{"compound": "NbWMo2S8", "space_group": "Cm", "system": "3 GPa", "method": "GFN1-xTB (tight binding)", "DOS within ~0.4 eV of EF [states/eV per atom]": 0.315}
{"compound": "AlBP2", "space_group": "P-6m2", "method": "PBE+D3(BJ)", "formation energy per atom [eV per atom]": 0.08}